Task: estimate the r²SCAN-D4//ωB97X-D3(BJ) result for the gas-phase dissociation SiH(OMe)3 → Si(OMe)3 + H (remark: not checked against measurements).
Answer: bond dissociation energy at 0 K 3.89 eV

Task: estimate the scalar-relativistic Hartree-Fock result for an isolated neutral Si–Ti atom pair (lowest state identified, spin-unrestricted SCF) (remark: unlike r2SCAN's).
Answer: N↑ − N↓ at 0.3 Å separation 4, N↑ − N↓ at 0.8 Å separation 6, N↑ − N↓ at 0.9 Å separation 6 and N↑ − N↓ at 2 Å separation 0.00

Task: estimate the detailed balance with unit sticking on optB88-vdW//rev-vdW-DF2 result for adsorbed H2O on Ni/Si-terminated NiSi(111) (remark: the same calculation in rev-vdW-DF2 missed its lab check on binding energies).
Answer: log10(k_des/s⁻¹) at 200 °C 10.2, log10(k_des/s⁻¹) at 300 °C 11.1 and log10(k_des/s⁻¹) at 400 °C 11.6

Task: estimate the HSE06 result for polar orthorhombic (Pca21) HfO2 with W on 6.25% of the cation sites and compensating vacancies on 3.12% of the cation sites (stress-free, one quasi-random Hf29W2O64 cell, single domain, axis 1 the long one and 3 along the polarization as counted from fluorite) (remark: not checked against measurements).
Answer: piezoelectric coefficient d33 -4.3 pm/V, piezoelectric coefficient d31 -17.4 pm/V, piezoelectric coefficient d32 -3.1 pm/V, piezoelectric coefficient d15 -8.4 pm/V, piezoelectric coefficient d24 1.2 pm/V and effective thin-film piezoelectric constant d33,f, clamped in plane, along c -7.09 pm/V

Q: What does ωB97M-V/SMD//B3LYP-D4 give for the rupture of the silicon–silicon bond in a Si(OH)3-SiH3 cluster representing silicon by HO2⁻ in aqueous medium without loss of the oxygen–oxygen bond (3 additional explicit water molecules, 1 M etchant, associative mechanism) (remark: this method missed its lab check)?
A: The ΔEel(separated reactants → reactant complex) is -79.5 kJ mol⁻¹, the electronic energy ΔE of the first TS (formation of the silicon-oxygen bond) with the isolated reactants as zero is -49.4 kJ mol⁻¹, the electronic energy of formation of the first intermediate (adduct) from the isolated reactants is -73.7 kJ mol⁻¹, the second-transition-state electronic energy ΔE measured from the isolated reactants (Si–Si bond scission) is -34.1 kJ mol⁻¹, the electronic energy of IM2 (bond cleaved, new group attached to the centre) with respect to the isolated reactants is -63.3 kJ mol⁻¹ and the electronic energy of the hydrogen-transfer transition state (TS3) referenced to the infinitely separated reactants is -45.0 kJ mol⁻¹.

Q: What does r2SCAN give for an isolated [2-1-10] wire in vacuum, 1.53 nm in diameter, of hexagonal Os (osmium) (P63/mmc, #194) (36 atoms in one repeat length)?
A: The average relaxation-induced bond strain with respect to the ideal as-cut geometry is -1.1 % and the maximum internuclear distance across the wire is 14.5 Å.

Q: What does harmonic transition-state theory on rev-vdW-DF2 give for the ring-opening step cyclo[CCH(O)CCHCHCH]* -> CCHCHCHCCHO* on the Mo(111) surface (remark: this method missed its lab check on barriers)?
A: The log10 of the forward rate constant in s⁻¹ at 200 °C is 4.7, the log10 of the forward rate constant in s⁻¹ at 300 °C is 6.2, the log10 of the forward rate constant in s⁻¹ at 400 °C is 7.4 and the log10 of the reverse rate coefficient in s⁻¹ at 300 °C is 1.3.

Task: estimate the r²SCAN on r²SCAN+rVV10 geometries result for an F atom (bonded to I; F-I 1.83 Å) of gaseous iodine pentafluoride (IF5) (isolated molecular species).
Answer: Q_Bader of F (ground state) -0.57 e and final-state partial charge on F from Bader analysis, including the charge of the core hole 0.07 e

Task: estimate the r2SCAN result for an O atom (bonded to 1 In, 1 Ga and 1 Zn; 3.78 Å from the defect) at an O vacancy holding one H (charge -1; as H on metal; the missing O was bonded to 2 In, 1 Ga and 1 Zn; nearest metals In at 2.1 Å, Zn at 2.1 Å, Ga at 2.1 Å, In at 2.2 Å and Zn at 3.3 Å) in amorphous indium gallium zinc oxide with an atomic ratio of In:Ga:Zn = 2:1:3 (remark: such values missed their lab check; a learned potential made the glass; metals trap two of the electrons, and in HSE06 such forms are almost never as stable as charge +1; includes a lasting rearrangement of the glass).
Answer: nuclear quadrupole coupling constant C_Q of ¹⁷O 5.11 MHz and ηQ 0.70

Q: What does a collision-limit estimate on PBE0-D3(BJ) with Lindemann falloff give for the gas-phase reaction P(CH3)3 → P(CH3)2 + CH3 (remark: not checked against measurements)?
A: The upper-limit log10 k (k in s⁻¹) at 300 °C with 100 Pa of N2 as bath gas is -8.4.

Q: What does scalar-relativistic PBE0 give for an isolated pair of neutral P and Pd atoms (lowest electronic state found, relative to the separate atoms) (remark: not checked against measurements)?
A: The interaction energy at a separation of 0.6 Å is 727.5 eV, the interaction energy at a separation of 0.7 Å is 442.8 eV, the interaction energy at a separation of 0.8 Å is 275.3 eV, the interaction energy at a separation of 0.9 Å is 166.1 eV, the interaction energy at a separation of 1 Å is 99.48 eV and the interaction energy at a separation of 1.1 Å is 59.91 eV.

Q: What does HSE06-D3//r²SCAN+rVV10 give for W(CO)6/a-SiO2 with 4.1 surface OH groups per nm² (adsorbed as the whole molecule, 0.69 per square nanometre) (remark: the same calculation in r2SCAN+rVV10 missed its lab check; one small patch, and a learned potential made the glass; the surface is metastable, as it has a lower form)?
A: The energy of adsorption, negative when adsorption is favorable is -0.91 eV.